formula  space group  method  remark  result
AlBaSi<sub>5</sub>O<sub>2</sub>N<sub>7</sub>  P1  DFT-r2SCAN  signs depend on the cell's orientation  SHG tensor component d<sub>16</sub> 1.63 pm/V; SHG tensor component d<sub>22</sub> -1.59 pm/V; SHG tensor component d<sub>31</sub> -1.49 pm/V; SHG tensor component d<sub>23</sub> 1.17 pm/V; SHG tensor component d<sub>11</sub> 1.10 pm/V; SHG tensor component d<sub>33</sub> 0.96 pm/V
C<sub>16</sub>H<sub>14</sub>FeN<sub>6</sub>S<sub>4</sub>  P-1  r2SCAN+rVV10  without LO-TO splitting  highest optical phonon frequency at Γ 3331 cm-1